## cobalt(II) chloride in No. 164
r2SCAN+rVV10 results
ΔH<sub>f</sub>: -1.04 eV/atom
experiment: CoCl2 (hexagonal, R-3m): formation enthalpy -325.5 kJ/mol (298 K)

## Mg2NiIrO6 in P-1
r2SCAN+U results
mass density: 6.11 g/cm^3
E<sub>hull</sub> (compound itself excluded from the hull): 64 meV per atom